First-principles data

Meep, on r2SCAN+rVV10 predicts that Sn₂Pb₂Rb (I4/mmm) has a wire grid polarizer contrast ratio at 248 nm of 18.3 dB and a pass-axis transmittance of the wire grid at 248 nm of 47 %.